crystal, symmetry, case, functional, remark, result, experiment
Ge1 Mn1 Sc2 Te5, P3m1, -, rev-vdW-DF2, -, magnetic moment 0.55 μ_B/atom, -
Cd1 S1 Se1 Zn1, Pmm2, at 1.5 GPa, DFT-PBEsol, -, frequency of the lowest Γ-point optical mode (negative values denote imaginary frequencies) 55.99 cm⁻¹, -
ordered Mo0.5W0.5O3, P4/mmm, +1.5% biaxial strain parallel to (001), DFT-PBE, -, frequency of the lowest Γ-point optical mode (negative values denote imaginary frequencies) -428.3 cm⁻¹, -
Nb2 O8 Ta1 V1, Cmm2, -, SCAN, doubtful: it includes the strain energy of another functional's geometry, ΔE_f -2.82 eV atom⁻¹, -
Ni2 O1 S1, P4/mmm, -, DFT-PBE, doubtful: it includes the strain energy of another functional's geometry, ΔE_f -0.18 eV atom⁻¹, -
Br6 Cs2 Ge1 Hg1, P4/mmm, -1% biaxial strain parallel to (001), DFT-PBEsol, -, density of states within about 0.4 eV of the Fermi energy 0.074 states/eV per atom; strain energy 1.227 meV per atom; mean in-plane stress (negative in compression) -0.607 GPa, -
Ba2ZrTiO6, Fm-3m, -, DFT (LDA), without LO-TO splitting, highest-frequency Γ mode without LO–TO splitting 792 cm⁻¹, -
ordered ZnS0.5Se0.5, R3m, -, MACE-MPA-0 (machine-learned potential), -, volume per atom 22.0 Å^3/atom, -
Al1 F4 Rb1, P4/mmm, -, DFT-r2SCAN, -, crystallographic density D_x 3.743 g/cm3; avg. NN distance r_NN 1.979 Å; a-axis lattice constant 3.652 Å; cell parameter along the c axis 6.269 Å; closest interatomic contact involving aluminum 1.766 Å, a = 3.615 Å (KAlF4 type)
As2 Ga1 P1 Sb2, I-4m2, -, DFT-PBE, -, crystallographic density D_x 4.798 g/cm3; avg. NN distance r_NN 2.623 Å; a-axis lattice constant 4.039 Å; cell parameter along the c axis 20.96 Å; mean distance d_avg of the 4 nearest atoms from the Sb site 2.767 Å, -
Ge2 Ti1 W1, Pmm2, -, RPBE, -, density of states within about 0.2 eV of the Fermi energy 0.427 states/eV per atom; average v_F 5.623 10⁵ m/s, -
As1 F1 Zn2, R3m, at 15 GPa, DFT-r2SCAN, -, volume per atom 12.8 Å^3/atom, -